Simulation summary

compound  space group  functional  remark  result
tetragonal Ir$_3$Si(101) covered by hexagonal Zr(10$\bar{1}$0)  -  r2SCAN+rVV10  -  ideal work of separation 5.35 J/m²; shortest interatomic distance across the interface 2.51 Å; ΔΦ (Zr relative to Ir$_3$Si) -1.35 eV
tetragonal ZnF$_2$(101) covered by orthorhombic SiS$_2$(100)  -  r2SCAN+rVV10  -  ideal work of separation 0.218 J/m²; shortest interatomic distance across the interface 2.77 Å; dipole-induced potential shift at the interface -0.912 eV
Sb(0001) on CaSnO3(001) (orthorhombic perovskite structure)  -  r2SCAN+rVV10  -  metal–substrate distance 2.09 Å
F-43m GaN(111)B on P63/mmc WSe2(0001), fit 2  -  r2SCAN+rVV10  -  shortest interatomic distance across the interface 3.33 Å
cubic SrO(100) covered by rhombohedral Tl$_2$O(0001)  -  r2SCAN+rVV10  -  ideal work of separation 0.367 J/m²; shortest interatomic distance across the interface 3.53 Å; dipole-induced potential shift at the interface 0.457 eV
cubic BaSnO$_3$(100) covered by tetragonal SrO$_2$(001)  -  r2SCAN+rVV10  -  ideal work of separation 0.921 J/m²; shortest interatomic distance across the interface 2.17 Å; dipole-induced potential shift at the interface -0.369 eV
GaAs/Al$_{0.6875}$Ga$_{0.3125}$As$_{0.375}$P$_{0.625}$ heterostructure, coherently strained to (001)-oriented GaAs  -  HSE06 with spin–orbit coupling  -  conduction band lineup (Al$_{0.6875}$Ga$_{0.3125}$As$_{0.375}$P$_{0.625}$ measured from GaAs) -0.0241 eV; valence band lineup (GaAs measured from Al$_{0.6875}$Ga$_{0.3125}$As$_{0.375}$P$_{0.625}$) 0.580 eV; computed energy gap of GaAs 1.30 eV; computed energy gap of Al$_{0.6875}$Ga$_{0.3125}$As$_{0.375}$P$_{0.625}$ 1.86 eV
cubic Cu$_3$NbS$_4$(110)/cubic ZnTe(110) heterojunction  -  r2SCAN+rVV10 with HSE06 band edges  -  valence band lineup (Cu$_3$NbS$_4$ measured from ZnTe) -0.938 eV; conduction band lineup (Cu$_3$NbS$_4$ measured from ZnTe) -0.393 eV
wurtz-stannite AgCd$_2$GaS$_4$(100) covered by face-centered cubic Pt(111)  -  r2SCAN+rVV10  -  shortest interatomic distance across the interface 2.31 Å; dipole-induced potential shift at the interface 0.515 eV
tetragonal ThOSe(001) covered by antiferroelectric PbZrO$_3$(001)  -  r2SCAN+rVV10  -  ideal work of separation 0.852 J/m²; shortest interatomic distance across the interface 2.66 Å; dipole-induced potential shift at the interface -1.23 eV
La$_8$Ge$_5$I  I$\bar{4}$  r2SCAN  -  formation energy per atom -1.0 eV/atom
HgNb$_6$Te$_8$  P$\bar{3}$  r2SCAN  -  volume 25 A^3/atom
P63/mmc Tl(0001) on R-3c In5Cl9(01-12), fit 2  -  r2SCAN+rVV10 with HSE06 band edges  this method failed a lab check: a barrier's change between two metals on one substrate  n-type SBH 0.485 eV; p-type SBH 3.20 eV
MgCu2-type HfMo$_2$(111) covered by cubic YB$_{12}$(111), coincidence cell 2  -  r2SCAN+rVV10  -  ideal work of separation 8.36 J/m²; shortest interatomic distance across the interface 2.35 Å; ΔΦ (YB$_{12}$ relative to HfMo$_2$) 2.27 eV
Ag$_2$GeTe$_3$  Imm2  r2SCAN+rVV10  -  crystallographic density D$_x$ 6.03 g/cm^3; energy above the convex hull of competing phases 21 meV/atom; cohesive energy per atom 3.03 eV/atom; N(E$_F$) 0.17 per eV per atom
Fm-3m Mg2Si(111) on P-421m BaS3(101)  -  r2SCAN+rVV10  -  ideal work of separation 0.990 J/m²; shortest interatomic distance across the interface 2.23 Å; dipole-induced potential shift at the interface -0.146 eV
cubic CdTe(111)A/trigonal GaPO$_4$(0001) heterojunction, coincidence cell 2  -  r2SCAN+rVV10 with HSE06 band edges  -  valence band lineup (CdTe measured from GaPO$_4$) 2.99 eV; conduction band lineup (CdTe measured from GaPO$_4$) -2.43 eV
tetragonal La$_2$Pd$_2$O$_5$(110) covered by hexagonal SrPd$_5$(0001)  -  r2SCAN+rVV10 with HSE06 band edges  this method failed a lab check: a barrier's change between two metals on one substrate  n-type SBH 1.21 eV; p-type SBH 1.65 eV
In(101)/fluorite-structured CdF$_2$(110)  -  r2SCAN+rVV10  this method failed a lab check: a work of adhesion's change between two substrates  ideal work of separation 0.870 J/m²; W$_{ad}$ (capped at 2γ_metal) 0.871 J/m²
ordered InSb$_{0.25}$As$_{0.75}$  P$\bar{4}$3m  r2SCAN  -  work of adhesion to the (001) face of MgO calculated with the r²SCAN meta-GGA 0.12 J/m²; W$_{adh}$/(2γ_film) on MgO(001) calculated with r²SCAN 0.12
tetragonal Cu$_2$CdSiTe$_4$(110) covered by tetragonal Hf$_3$Si$_2$(100)  -  r2SCAN+rVV10  -  shortest interatomic distance across the interface 2.27 Å; dipole-induced potential shift at the interface -1.36 eV
cubic ZrO$_2$(111) covered by body-centered cubic Ta(110)  -  r2SCAN+rVV10 with HSE06 band edges  this method failed a lab check: a barrier's change between two metals on one substrate  n-type SBH 1.17 eV; p-type SBH 3.82 eV
Fm-3m CaS(100) on P-62m CaAgP(10-10)  -  r2SCAN+rVV10 with HSE06 band edges  -  valence band lineup (CaS measured from CaAgP) -2.94 eV; conduction band lineup (CaS measured from CaAgP) 0.314 eV
Ga4BiAs3  P-43m  r2SCAN+rVV10  -  bulk modulus K 64 GPa